DFT results

Ta₄MoC₅ (I4/m) | r2SCAN meta-GGA | ΔHf: -0.53 eV atom⁻¹
NaPbBiF₆ (P3) | r2SCAN meta-GGA | ΔHf: -2.69 eV atom⁻¹